Simulation summary

Crystal & Case & Functional & Remark & Result \\
\hline
amorphous In-Ga-O with In:Ga = 3:1 & O atom (bonded to 3 In and 1 Ga; 2.87 Å from the defect) at interstitial H (charge -1; as H on metal; nearest metals Ga at 1.7 Å, In at 1.7 Å, Ga at 2.6 Å, In at 2.9 Å and In at 3.4 Å) & r2SCAN meta-GGA & such values missed their lab check; a learned potential made the glass; usually not the lowest form at this charge; includes a lasting rearrangement of the glass & quadrupole coupling C_Q of ¹⁷O 3.57 MHz; field-gradient asymmetry η 0.34 \\
aluminum nitride (AlN) & Cr in an interstitial position (Crᵢ) & r2SCAN with HSE06 band edges & a lower state may be missing & highest stable charge 3 e; lowest stable charge 0.00 e \\
CO on the mixed aluminum/nickel-terminated NiAl (110) surface & - & optB88-vdW//rev-vdW-DF2 & the same calculation in rev-vdW-DF2 missed its lab check & adsorption energy (negative if bound) -1.23 eV; formation energy (against CH4(g), H2O(g) and H2(g)) 1.40 eV \\
AlMe3 adsorbed on Ge(100)-(2×1), with one Cl on each dimer atom & coverage 0.78 per nm², intact & HSE06-D3//r2SCAN+rVV10 & not checked against measurements; counts from the monomer, though the vapour can be largely dimers; at best metastable, as a reacted form is lower in r2SCAN+rVV10 & adsorption energy (negative if bound) -0.44 eV \\
tetragonal (P42/nmc) HfO2 with Y on 12.5% of the cation sites and compensating vacancies on 3.12% of the O sites, with the dopants filling adjacent cation planes in turn, normal to the polar phase's a axis & stress-free, Hf28Y4O62 cell & r2SCAN+rVV10 & this method missed its lab check; the tetragonal cell is distorted, and is tetragonal only on average & mean static permittivity (at fixed strain) 30.2; lowest principal static permittivity (at fixed strain) 21.7; middle principal static permittivity (at fixed strain) 28.8; highest principal static permittivity (at fixed strain) 40.1 \\
amorphous Ga-Zn oxide (Ga:Zn = 1:1) & O atom (bonded to 4 Zn; 3.24 Å from the defect) at an O vacancy holding two H (charge 0; as two H on metals; the missing O was bonded to 2 Ga and 1 Zn; nearest metals Ga at 1.8 Å, Zn at 1.9 Å, Ga at 2.2 Å, Zn at 3.2 Å and Ga at 3.2 Å) & r2SCAN meta-GGA & not checked against measurements; a learned potential made the glass; with the core hole its sign may differ & initial-state O 1s binding-energy shift (relative to its element's mean in the defect-free film) -0.09 eV; initial-state O 1s binding-energy shift (relative to the same atom without the defect) -0.05 eV \\
Hf(NMe2)4 adsorbed on bare GaN(10-10) & coverage 0.55 per nm², intact & RPBE-D3//r2SCAN+rVV10 & not checked against measurements & adsorption energy (negative if bound) -4.16 eV \\
amorphous-phase InGaZnO₄ & O atom (neighbours Ga at 1.82 Å (which has 3 O), Ga at 1.96 Å (5 O), In at 2.14 Å (6 O); 3.2 Å from the defect) at an O vacancy (charge +1; the missing O was bonded to 2 In and 1 Ga; nearest metals Ga at 1.9 Å, In at 2.1 Å, In at 3.0 Å, Ga at 3.7 Å and Ga at 3.7 Å) & LAK on r2SCAN geometries & not checked against measurements; a learned potential made the glass; it may ionize in a larger cell; this form is never the stable one in HSE06 & isotropic ¹⁷O hyperfine coupling -39.7 MHz; principal ¹⁷O hyperfine value (smallest in size) -32.1 MHz; principal ¹⁷O hyperfine value (middle in size) -32.6 MHz; principal ¹⁷O hyperfine value (largest in size) -54.4 MHz \\
vitreous HfSiO₄ & reaction Si-O + H2O → Si-OH + H-O of one molecule with one Si-O bond, at one 1.65 Å bond picked for a low transition state, with the attacked Si bonded to 4 O, and the leaving O to 1 Si and 2 Hf at angles of 102° and 127° to the bond, with the molecule beside it, before it reacts & r2SCAN+rVV10 & a learned potential made the glass; other bonds change too & Bader charge of the attacked Si 3.24 e; Bader charge of the leaving O -1.51 e; Bader charge of the molecule's O -1.32 e; Bader charge of the transferred H 0.68 e \\
pair of neutral Li and Sc atoms in vacuum & lowest electronic state found, relative to the separate atoms & scalar-relativistic Hartree-Fock & not checked against measurements & interaction energy (0.3 Å apart) 686.5 eV; interaction energy (0.35 Å apart) 477.7 eV; interaction energy (0.4 Å apart) 342.1 eV; interaction energy (0.45 Å apart) 252.4 eV; interaction energy (0.5 Å apart) 191.5 eV; interaction energy (0.6 Å apart) 118.8 eV \\
the aqueous cleavage of the Si-O bond of SiH2(OH)-OSiH3 (a cluster model of hydrogen silsesquioxane) by water (helped by H3PO4) & 3 further explicit waters, etchant at 1 mol/L, an alternative to the lowest path found, direct path with no adduct & r2SCAN-D4/SMD//B3LYP-D4 & this method missed its lab check & Gibbs energy barrier at 25 °C (largest rise from the reactants or any minimum reached first) 68.7 kJ/mol \\
silicon (100) surface in the 2×1 reconstruction with one hydrogen atom bonded to each dimer atom & reacted NiCp2 (inserted into a surface Si-Si bond), coverage 0.85 per nm² & r2SCAN on r2SCAN+rVV10 geometries & other products may be lower & shift of the vacuum level by the adsorbate (relative to the adsorbate-free surface) -0.20 eV \\